Calculated properties

W4GeSi7 in Amm2, neutral H interstitial, 36-atom cell, from the pure elements by PET-MAD-S 1.6 (machine-learned potential) → formation enthalpy 1.40 eV
GaAlO3 in R32, neutral O vacancy defect (Vac_O) (site 2 of 2), 40-site supercell, all Δμ = 0 relative to the elemental phases by PBE → formation enthalpy 4.71 eV
TaNb3N4 in Imm2, neutral N vacancy defect (Vac_N) (next to 5 Nb and 1 Ta), 32-site supercell, all Δμ = 0 relative to the elemental phases by PET-OMAD-S (machine-learned potential) → formation enthalpy 2.29 eV
CSi3 in P3m1, neutral Si vacancy defect (Vac_Si) (next to 1 C), Si-rich case, periodic cell with 36 atoms by r2SCAN+D4 (remark: doubtful: it includes the strain energy of another functional's geometry) → formation enthalpy -0.54 eV